Calculated properties

triclinic PbBi6O4(PO4)4 (P-1, triclinic) was studied in r2SCAN meta-GGA, where its formation energy equals -1.95 eV/atom.
Within r2SCAN+rVV10, monoclinic Sr2CaMgSe4 (P2/m, monoclinic) is found to have a formation energy of -2.10 eV/atom.
Within r2SCAN meta-GGA, tetragonal Ta5NbSb2 (P-4m2, tetragonal) is found to have a formation energy of -0.20 eV/atom.
tetragonal Ta5W4Rh (P4/mmm, tetragonal) was studied in r2SCAN meta-GGA, where its formation energy equals -0.19 eV/atom.
trigonal KHg(SO4)2 (P-3, trigonal) was studied in r2SCAN meta-GGA, where its formation energy equals -1.31 eV/atom.
Within r2SCAN meta-GGA, monoclinic Sc3Mg7 (C2/m, monoclinic) is found to have a formation energy of -0.03 eV/atom.
tetragonal Ta2Rh9Zn (P4/mmm, tetragonal) was studied in r2SCAN meta-GGA, where its formation energy equals -0.48 eV/atom.
Within r2SCAN meta-GGA, monoclinic LuMo2O7F (P2/c, monoclinic) is found to have a formation energy of -2.69 eV/atom.